InNi2La in P63/mmc | PBEsol | electronic DOS in a window of about ±0.2 eV centered on the Fermi energy: 0.676 states/eV per atom | Voigt–Reuss–Hill shear modulus: 32.44 GPa | Hill-averaged Young's modulus: 84.91 GPa | elastic stiffness constant C11: 141.1 GPa | elastic stiffness constant C12: 79.80 GPa | elastic stiffness constant C13: 41.81 GPa
Sr4SbTe3 in Pm-3m | r²SCAN+rVV10 | electronic DOS in a window of about ±0.4 eV centered on the Fermi energy: 0.518 states/eV per atom
wurtzite magnesium selenide in P63mc, Si_Se, substitution level 1/36 | r²SCAN0 (remark: doubtful) | calculated largest eigenvalue gap in the neighborhood of the Fermi level: 1.975 eV | calculated HOMO-LUMO energy gap ΔEHL: 1.975 eV [lab value: undoped MgSe (zinc blende, F-43m): band gap 4.05 eV (300 K)]
GaAgAuSc in F-43m | r²SCAN+SOC (remark: doubtful: it includes the strain energy of another functional's geometry) | formation enthalpy: -0.5 eV atom⁻¹
Al4AgNiCo2 in Cmmm, (100) facet, 9.1 Å thin film | PBEsol | surface energy γ: 2.0 J/m^2
Ni3Pd2Co2 in R3m, (11-20) facet, 6.4 Å thin film | PBEsol | surface energy γ: 2.2 J/m^2
Cu2Ca3O5 in Immm, neutral O_i, 50 atoms per supercell | r2SCAN | electronic DOS in a window of about ±0.4 eV centered on the Fermi energy: 0.199 states/eV per atom
Pt3Ti2 in Fmmm | r2SCAN | average volume per atom: 16 Å^3/atom
In3Pt2RhMg3 in P-62m, (10-10) facet, 6.7 Å thin film | PBEsol | E_vac − EF: 4.2 eV
Ga4Pd2PtBa in R-3m, Al_Ga (13-fold site), substitution level 1/16 | PBEsol | electronic DOS in a window of about ±0.4 eV centered on the Fermi energy: 0.389 states/eV per atom
Mn5Ge3 in Im-3m | r2SCAN (remark: doubtful) | local orbital moment on the most magnetic species: 0.016 μ_B
Ir3Hf2Y2 in R-3m | PBEsol | lowest zone-centre optic mode frequency (negative when imaginary): 82.85 1/cm
manganese carbonate in P2/c, (001) facet, 11.6 Å thin film | PBEsol (remark: not the ground state) | largest local magnetic moment (spin contribution): 4.287 μ_B
LiRuBi2O6 in R3 | N12-SX (remark: not the ground state) | calculated largest eigenvalue gap in the neighborhood of the Fermi level: 1.410 eV | calculated HOMO-LUMO energy gap ΔEHL: 1.410 eV | largest local magnetic moment (spin contribution): 2.010 μ_B
Mo6NbTa5 in Immm | PET-OMat-S (machine-learned potential) | Voigt–Reuss–Hill shear modulus: 58.65 GPa | Hill-averaged Young's modulus: 161.6 GPa | Hill-averaged Poisson ratio: 0.378 | longitudinal sound velocity vl (polycrystalline): 4.807 km/s | transverse wave speed cT in a polycrystalline solid: 2.131 km/s | θD from elastic constants: 279.3 K
Mo3Nb2Ti in Amm2, (010) facet, 11.4 Å thin film | vdW-DF3-opt2 | calculated band gap: 0.0 eV